- tetragonal CdAu$_{2}$Al [P4/mmm, #123]: HSE lowest optical phonon frequency at Γ (imaginary shown as negative) -35.55 1/cm
- cubic Sr$_{2}$AlNbO$_{6}$ [Fm$\bar{3}$m, #225], +4.5% uniaxial deformation along [111], cell otherwise fixed: r²SCAN lowest optical phonon frequency at Γ (imaginary shown as negative) 43.05 1/cm, one-third of the trace of the high-frequency dielectric tensor 4.246, directionally averaged long-wavelength refractive index 2.061, linear birefringence (e-ray index minus o-ray index) 0.026
- cubic Cs$_{2}$KCuF$_{6}$ [Fm$\bar{3}$m, #225], -2.4% (111) biaxial strain, out-of-plane dimension fixed: GGA-PBEsol maximum site-projected spin moment 1.125 μ_B, strain-induced change in total energy 6.004 meV atom⁻¹, mean in-plane normal stress in the tension-positive convention -2.415 GPa
- Sc4Au3In [R-3m]: DFT-LDA near-Fermi-level density of states (DOS, window half-width ≈ 0.2 eV) 0.849 states/eV per atom
- Pb4GeSn3 [Cmm2], +2.4% uniaxial strain along [001]: r²SCAN near-Fermi-level density of states (DOS, window half-width ≈ 0.2 eV) 0.177 states/eV per atom, strain-induced change in total energy 2.062 meV atom⁻¹, σ (uniaxial, tension positive) 0.705 GPa
- Pd₄InGaAl₄ [No. 12], -2% uniaxial strain along [001]: CHGNet 0.3.0 (machine-learned potential) (remark: doubtful: it relaxed to a cell whose proportions differ from the given one's by over 8%) lowest optical phonon frequency at Γ (imaginary shown as negative) 10.84 1/cm
- monoclinic Na$_{2}$Li$_{2}$TiO$_{4}$ [C2/m, #12]: r²SCAN lowest optical phonon frequency at Γ (imaginary shown as negative) -131.7 1/cm, one-third of the trace of the high-frequency dielectric tensor 3.443, directionally averaged long-wavelength refractive index 1.855
- Mg4NbPN6 [Cm]: GGA-PBEsol bulk modulus B 138 GPa